Calculated properties

According to r²SCAN+rVV10//rev-vdW-DF2, the cleavage of NH3* into NH2* and H* on the (10-15) face of ruthenium predosed with 1.2 chd per square nanometre (1.69 nm² cell, chd: 1,3-cyclohexadiene) (remark: the same calculation in rev-vdW-DF2 missed its lab check on clean surfaces' barriers; the clean surface's cell may differ in width) has a ΔETS relative to the clean surface (gas-phase reference for both) of 0.36 eV. At the rev-vdW-DF2 level, SiH4(ad) → SiH3(ad) + H(ad) on Co/Si-terminated CoSi(100) precovered with PF3 at 4.3 × 10¹⁴ cm⁻² (lateral cell area: 1.17 nm²) (remark: this method missed its lab check on clean surfaces' barriers; the clean surface's value is doubtful) shows a ΔETS relative to the clean surface (gas-phase reference for both) of 0.07 eV. At the rev-vdW-DF2 level, the reaction (CH3)2NNH2* → N(CH3)2* + NH2* on Rh(111) precovered with 7.9 NH per nm² (1.01 nm² cell) (remark: this method missed its lab check on clean surfaces' barriers; the layer rearranges into a higher form than its reference, and a lower one may exist; it binds differently on the clean surface) shows a ΔETS relative to the clean surface (gas-phase reference for both) of 1.97 eV. At the rev-vdW-DF2 level, H2O(ads) → OH(ads) + H(ads) on Mo(321) at a PhEt precoverage of 1.2 nm⁻² (1.67 nm² cell, PhEt: ethylbenzene) (remark: this method missed its lab check on clean surfaces' barriers; the clean surface's cell may differ in width) shows a ΔETS relative to the clean surface (gas-phase reference for both) of 0.09 eV. At the optB88-vdW//rev-vdW-DF2 level, the reaction Ir(cod)(Cp)* → Ir(cyclo[CCHCHCHCH])(cod)* + H* on Ir(111) precovered with 1.2 (Cp) per nm² (1.61 nm² cell, cod: 1,5-cyclooctadiene) (remark: the same calculation in rev-vdW-DF2 missed its lab check on clean surfaces' barriers; it binds differently on the clean surface) shows a ΔETS relative to the clean surface (gas-phase reference for both) of 0.37 eV. According to r²SCAN+rVV10//rev-vdW-DF2, the reaction Mo((CH3)3CN)2(N(CH3)2)2* → Mo((CH3)3CN)2(CH3NCH2)(N(CH3)2)* + H* on Si-terminated tetragonal MoSi2(112) precovered with 19.4 Mo per nm² (lateral cell area: 1.65 nm²) (remark: the same calculation in rev-vdW-DF2 missed its lab check on clean surfaces' barriers; the clean surface was searched harder than the layer; only an estimate, as no saddle converged) has a ΔETS relative to the clean surface (gas-phase reference for both) of -4.66 eV. At the rev-vdW-DF2 level, H transfer from adsorbed Ti(CH3)Cl3 to the surface, leaving adsorbed Ti(CH2)Cl3, on Si-terminated C54-TiSi2(111) already bearing 8.8 CH3 per square nanometer (lateral cell area: 1.36 nm²) (remark: this method missed its lab check on clean surfaces' barriers; the surface itself rearranges; the layer rearranges into a higher form than its reference, and a lower one may exist; may include a further rebuilding of the surface; the clean surface was searched harder than the layer; it binds differently on the clean surface) shows a ΔETS relative to the clean surface (gas-phase reference for both) of 1.84 eV. At the rev-vdW-DF2 level, the reaction SiH2Cl2* → SiHCl2* + H* on Si-terminated NbSi2(10-12) precovered with 7.8 CH3O per nm² (1.53 nm² cell) (remark: this method missed its lab check on clean surfaces' barriers; the saddle has no imaginary mode on a rigid slab; the surface itself rearranges; the layer rearranges into a higher form than its reference, and a lower one may exist; it binds differently on the clean surface) shows a ΔETS relative to the clean surface (gas-phase reference for both) of 2.03 eV. According to optB88-vdW//rev-vdW-DF2, the reaction Ni(dmap)2* → Ni(dmap)* + dmap* on Al/Ni-terminated NiAl(110) precovered with 1.8 dmap per nm² (1.64 nm² cell, dmap: 1-dimethylamino-2-propoxide) (remark: the same calculation in rev-vdW-DF2 missed its lab check on clean surfaces' barriers; the layer rearranges into a higher form than its reference, and a lower one may exist; the search may have missed a lower arrangement of the layer; the clean surface was searched harder than the layer; DFT didn't follow the whole path; it binds differently on the clean surface; the clean surface's value is doubtful) has a ΔETS relative to the clean surface (gas-phase reference for both) of 1.32 eV. At the r²SCAN+rVV10//rev-vdW-DF2 level, the reaction Cu(dmap)2* → Cu(CH3N(CH3)CH2C(CH3)O)(dmap)* + H* on Al-terminated θ-CuAl2(001) precovered with 2.7 C2H5 per nm² (1.83 nm² cell, dmap: 1-dimethylamino-2-propoxide) (remark: the same calculation in rev-vdW-DF2 missed its lab check on clean surfaces' barriers; the clean surface was searched harder than the layer; further bonds break past the saddle) shows a ΔETS relative to the clean surface (gas-phase reference for both) of 0.08 eV. According to optB88-vdW//rev-vdW-DF2, the reaction NiCp(NO)* + H* → Ni(NO)* + CpH* on Ni/Si-terminated NiSi(111) precovered with 2.6 H per nm² (lateral cell area: 1.16 nm²) (remark: the same calculation in rev-vdW-DF2 missed its lab check on clean surfaces' barriers; the layer rearranges into a higher form than its reference, and a lower one may exist; a lower path, on which other bonds change too, may exist; the clean surface's value is doubtful; only an estimate, as no saddle converged; further bonds break past the saddle) has a ΔETS relative to the clean surface (gas-phase reference for both) of 1.14 eV. At the r²SCAN+rVV10//rev-vdW-DF2 level, SiHCl3* → SiHCl2* + Cl* on Si-terminated Mo3Si(110) with 8.9 Cl nm⁻² preadsorbed (lateral cell area: 1.35 nm²) (remark: the same calculation in rev-vdW-DF2 missed its lab check on clean surfaces' barriers; the saddle has no imaginary mode on a rigid slab; the surface itself rearranges; the layer rearranges into a higher form than its reference, and a lower one may exist; DFT didn't follow the whole path; the saddle is mainly another motion than the bond's breaking; it binds differently on the clean surface; the clean surface's value is doubtful) shows a ΔETS relative to the clean surface (gas-phase reference for both) of 3.65 eV.